DFT results

When Co8Cu (space group I4/mmm) is calculated with r2SCAN meta-GGA, the Im ε_inter at ħω = 3 eV is 15 and the Im ε_inter at ħω = 5 eV is 4.4.

When the neodymium iron silicide NdFeSi (space group P4/nmm) is calculated with r2SCAN meta-GGA, the main component Vzz of the EFG tensor at Fe is -0.76 ×10²¹ V/m², the EFG asymmetry parameter η at the Fe site is 0.05, the main component Vzz of the EFG tensor at Si is 0.88 ×10²¹ V/m² and the EFG asymmetry parameter η at the Si site is 0.18.

We ran r2SCAN meta-GGA on Pd2GeO6 (space group Pnnm) and found that its electron effective mass m* is 0.98 m_e.

When intermetallic BaMgAl (space group C2/m) is calculated with r2SCAN meta-GGA, the magnetization is 0.042 T and the spin polarization at the Fermi level is -3 %.